With r²SCAN+rVV10, we obtain for polar orthorhombic (Pca21) ZrO2 with Er on 6.25% of the cation sites and compensating vacancies on 1.56% of the O sites ((001) film at -2% biaxial strain, one quasi-random Zr30Er2O63 cell) a mean Bader charge of Er of 2.19 e, a mean Bader charge of Zr of 2.68 e and a mean Bader charge of O of -1.35 e.